Simulation summary

r2SCAN+rVV10 on r2SCAN geometries predicts that the recoil ejection of SiF3 from the surface of initially clean Si(100)-p(2×2) (asymmetric dimers) with 6.8 HF/nm² added (surface-normal impulse toward the vacuum on all of SiF3, linked to the slab by 1 Si–Si bond, its Si located 1.17 Å below the uppermost atom, 1.18 nm² cell at 0 K) (remark: the same calculation in r2SCAN missed its lab check on differences between elements' cohesive energies) has a single-point removal energy of neutral SiF3 with no geometry optimization of 3.26 eV.